fluorinated wurtzite ZnO(10-10), with 11.9 F per nm², surface Zn atom (bonded to 3 F and O, and to O of the adsorbate; 1.2 Å below the adsorbate-free surface's top heavy atom) beside intact adsorbed HCOOH, coverage 0.75 per nm² by r²SCAN+rVV10 (remark: the surface is metastable, as it has a lower form; at best metastable, as a reacted form is lower) → shortest bond length Zn-F 1.96 Å, longest bond length Zn-F 2.16 Å, bond length Zn-O 2.06 Å, bond length Zn-O (to the adsorbate) 2.11 Å